Within optB88-vdW//rev-vdW-DF2, the splitting of surface-bound OH into hydrogen and oxygen adatoms on the (211) face of rhodium precovered with 7.5 carbon atoms per square nanometer (simulation cell of 1.07 nm² in the surface plane) (remark: the same calculation in rev-vdW-DF2 missed its lab check on clean surfaces' barriers; the surface itself rearranges; the search may have missed a lower arrangement of the layer; may include a further rebuilding of the surface) is found to have an Ea from the adsorbed reactant of 1.32 eV, a reverse activation energy relative to the separately adsorbed products of 1.18 eV and a change in apparent activation energy relative to the clean surface, both measured from the gas phase of 0.62 eV.

an extra W atom in amorphous GeSe (mean over cells' lowest sites) was studied in HSE06 on r2SCAN geometries (remark: not checked against measurements; a learned potential made the glass), where its (+3/+1) CTL above the VBM equals 0.34 eV and its (+1/0) CTL above the VBM equals 0.57 eV.

Within transition-state theory on r2SCAN+rVV10, one HCl molecule in FSG (SiOF) with 7 at.% F (modeled as Si₃₆F₈O₆₈) (at one cell's bottleneck, in a ring of 10 Si and 10 O atoms, centred 1.74 Å from the nearest atom of the undisturbed glass, closest contact H to O 1.82 Å) (remark: not checked against measurements; the glass is a bond-switching model; may hold only below about 10^5 Pa; uncertain by an order of magnitude or more; a real film may be far more permeable) is found to have a decimal logarithm of the permeability P (mol m⁻¹ s⁻¹ Pa⁻¹) of that simulation cell in the dilute-gas limit at 25 °C of -33.3.

Within GGA-PBEsol, the Nb_6 cluster on the clean wurtzite ZnO(101̄0) surface (best structure from the search, no reaction with the substrate) (remark: the same calculation in r2SCAN+rVV10 missed its lab check; a larger cell may hold a lower, longer shape; rests on an intact structure that is metastable against reacting with the surface) is found to have a per-atom dissociation energy of the supported cluster into isolated adatoms of 2.04 eV, an energy to remove one atom from the cluster as an isolated adatom of 2.98 eV, a formation energy per atom relative to the bulk metal of 1.74 eV and an energy to split into supported clusters of 3 and 3 atoms of 1.44 eV.

Within r²SCAN, interstitial Pd in amorphous Si₃N₄ (defect charge 0, energetically preferred site of each cell, arithmetic mean over cells) (remark: this method missed its lab check; a learned potential made the glass; the guest binds to a flaw of the glass in some cells) is found to have a distance from Pd to its nearest neighbor of 2.12 Å.

Within HSE06 on r2SCAN geometries, an O atom (bonded to 3 Ga at 1.89 to 1.96 Å) in amorphous In-Ga oxide (In:Ga = 1:2) (defect-free, quenched sample 4) (remark: such values missed their lab check; a learned potential made the glass) is found to have an oxygen-17 quadrupolar coupling C_Q of 6.06 MHz.

Within r2SCAN ΔSCF on r2SCAN+rVV10 geometries, a Sn atom (in Br2HOSn; bonded to O and 2 Br, and to 3 O of the surface) of the adsorbed product of the step O-SnBr3* + H2O → O-SnBr2(OH)* + HBr (earlier: SnBr4 binds at O-H and loses Br as HBr) on amorphous InGaZnO₄ with 6.9 OH groups/nm² (surface coverage 0.86 nm⁻²) (remark: its lab check passed, but had no case like this; one small patch, and a learned potential made the glass; the surface is metastable, as it has a lower form; its calibration, in a metal, may not carry over; the product may have lower forms) is found to have a Sn 3d5/2 BE (vs. E_vac of the adsorbate-free surface, one-point calibration to experiment) of 491.84 eV.

Within r2SCAN molecular dynamics, the recoil ejection of SiF2(OH) from the surface of rearranged form of amorphous SiO2 with free OH, then modified (added HF: 5.5 per nm²) (kick along the outward normal to the group SiF2(OH) as a whole, which has 1 Si-O bond to the surface and whose Si lies 1.40 Å below the highest atom, 1.45 nm² cell at 0 K, one trajectory after a recoil of 14.24 eV) (remark: a learned potential made the glass) is found to have a SiF₂(OH) displacement along the outward normal at t = 127.3 fs of 3.52 Å, a SiF₂(OH) displacement along the outward normal at t = 164.8 fs of 4.00 Å and a SiF₂(OH) displacement along the outward normal at t = 204.96 fs of 4.52 Å.